## CuIrRu8Ni6 in C2/m
LDA results
remark: doubtful: it includes the strain energy of another functional's geometry
alloy formation enthalpy from the P2/m parent compounds CuRu4Ni3 and IrRu4Ni3: 4.226 meV atom⁻¹